Computed values

Formula & Symmetry & Case & measured & Functional & Remark & Result \\
\hline
orthorhombic Al$_{3}$AuMg & Cmcm, orthorhombic & - & - & DFT-r2SCAN & - & volume per atom 18 Å³/atom \\
CuAuTa2Se5 & P21/m & - & - & r2SCAN+rVV10 & - & mass per unit volume 8.85 g/cm^3; energy above the convex hull of competing phases 69 meV/atom; cohesive energy E$_{c}$ 4.87 eV/atom; D(E$_{F}$) 0.28 per eV per atom \\
monoclinic FeMgCsH$_{7}$ & C2, monoclinic & - & - & DFT-HSE06 & - & computed minimum direct band gap 3.65 eV \\
monoclinic MoMnNaO$_{5}$ & Cm, monoclinic & - & - & r2SCAN+U & - & bulk modulus B 62 GPa \\
orthorhombic gallium & Cmcm, orthorhombic & - & - & DFT-r2SCAN & - & formation enthalpy 0.1 eV/atom \\
monoclinic V$_{2}$MnMg$_{6}$O$_{9}$ & C2/m, monoclinic & - & - & r2SCAN+U & - & spin-spiral energy gain over the lowest collinear state 2.5 meV per magnetic atom; spin-spiral rotation angle per unit length 449 ° per nm; spin-spiral period 8 Å; canting angle from collinear alignment of the spin spiral's closest spins that rotate relative to each other 67 ° \\
KBa5Hf4OsTcO18 & P2/m & - & - & DFT-r2SCAN & - & volume per atom 14 Å³/atom \\
cubic Mn$_{2}$NbTi & Fm-3m, cubic & - & - & DFT-r2SCAN & - & bulk modulus B 185 GPa \\
orthorhombic AgRuO$_{5}$P & P2$_{1}$2$_{1}$2$_{1}$, orthorhombic & - & - & HSE06+D3 & - & volume per atom 12 Å³/atom \\
Co3In2P4 & P-4m2 & - & - & r2SCAN+rVV10 & - & mass per unit volume 5.46 g/cm^3; energy above the convex hull of competing phases 300 meV/atom; cohesive energy E$_{c}$ 3.96 eV/atom; D(E$_{F}$) 0.52 per eV per atom \\
tetragonal Ga$_{2}$Fe$_{2}$Ge$_{3}$ & P-4m2, tetragonal & - & - & DFT-r2SCAN & the magnetic order is undecided & net spin moment 0.7 μB per atom \\
Ag5BiSeS3 & Cmc21 & - & - & r2SCAN+rVV10 & - & mass per unit volume 7.21 g/cm^3; energy above the convex hull of competing phases 20 meV/atom; cohesive energy E$_{c}$ 3.21 eV/atom \\
monoclinic Be$_{7}$Mg$_{3}$H$_{20}$ & P2$_{1}$, monoclinic & - & - & r2SCANh & - & computed electronic band gap 5.5 eV \\
orthorhombic aluminum monoxycarbide & Pbca, orthorhombic & no spin & Al2CO (wurtzite, P63mc): density 3.09 g/cm³ (X-ray density) & r2SCAN+rVV10 & - & mass per unit volume 2.84 g/cm^3; cohesive energy E$_{c}$ 6.05 eV/atom \\
Ta20Os7Au3 & Amm2 & - & - & DFT-r2SCAN & - & net spin moment 0.0 μB per atom \\
rhombohedral WTa$_{2}$FeO$_{6}$F$_{6}$ & R-3, rhombohedral & - & - & r2SCAN+U+rVV10 & - & volume per atom 14 Å³/atom \\
tetragonal ScMn$_{2}$SrAsO$_{3}$ & I4mm, tetragonal & - & - & DFT-r2SCAN & - & computed electronic band gap 1.7 eV \\
LiYTe2 & P2/m & - & - & DFT-r2SCAN & - & mass per unit volume 4.67 g/cm^3; cohesive energy E$_{c}$ 4.08 eV/atom \\
monoclinic Be$_{2}$GeON$_{2}$ & P2$_{1}$, monoclinic & - & - & DFT-r2SCAN & - & formation enthalpy -1.4 eV/atom \\
monoclinic Li$_{2}$Si$_{2}$O$_{5}$·10H$_{2}$O & Cc, monoclinic & - & - & r2SCAN+rVV10 & - & volume per atom 9 Å³/atom \\
trigonal HfNiS$_{3}$ & P3m1, trigonal & - & - & r2SCAN+rVV10 & - & net spin moment 0.0 μB per atom \\
monoclinic bismuth sulfide & P2$_{1}$/m, monoclinic & - & Bi2S3 (Pnma): formation enthalpy -143 kJ/mol (298 K) & r2SCAN+rVV10 & - & formation enthalpy -0.4 eV/atom \\
Ti3C & R-3 & - & - & DFT-r2SCAN & - & formation enthalpy -0.5 eV/atom \\
rhombohedral ReTi$_{5}$La$_{8}$O$_{24}$ & R-3, rhombohedral & - & - & r2SCAN+U & - & bulk modulus B 165 GPa \\
rhombohedral VCr$_{3}$Mg$_{2}$S$_{8}$ & R-3m, rhombohedral & - & - & DFT-r2SCAN & the magnetic order is undecided & maximum local magnetic moment 2.81 μB; μ$_{0M}$ 0.48 T \\
monoclinic HfScGe$_{2}$N$_{5}$ & C2/m, monoclinic & - & - & DFT-r2SCAN & - & mass per unit volume 5.79 g/cm^3; cohesive energy E$_{c}$ 5.66 eV/atom \\
trigonal GaFe$_{3}$Mn$_{2}$ & P-3m1, trigonal & - & - & DFT-r2SCAN & - & shear elastic modulus 63 GPa; Young's modulus of elasticity 161 GPa \\
orthorhombic RuNaKO$_{4}$ & Pnna, orthorhombic & - & - & DFT-r2SCAN & - & maximum local magnetic moment 0.82 μB; μ$_{0M}$ 0.00 T; energy of the lowest non-ferromagnetic order relative to the ferromagnetic state -49 meV per magnetic atom \\
Mn2AlO2F3 & P-1 & - & - & r2SCAN+U & - & maximum local magnetic moment 4.28 μB; μ$_{0M}$ 0.00 T; energy of the lowest non-ferromagnetic order relative to the ferromagnetic state -21 meV per magnetic atom \\
orthorhombic Ru$_{3}$Tc & Pmm2, orthorhombic & - & - & DFT-r2SCAN & - & net spin moment 0.0 μB per atom \\
orthorhombic Ga$_{2}$Co$_{3}$Mn & Cmmm, orthorhombic & - & - & DFT-r2SCAN & - & maximum local magnetic moment 3.36 μB; μ$_{0M}$ 0.00 T; abs((N_↑ − N_↓)/(N_↑ + N_↓)) at E$_{F}$ 0.00 %; energy of the lowest non-ferromagnetic order relative to the ferromagnetic state -28 meV per magnetic atom \\
triclinic tellurium trioxide & P-1, triclinic & - & - & DFT-r2SCAN & - & shear elastic modulus 36 GPa; Young's modulus of elasticity 89 GPa \\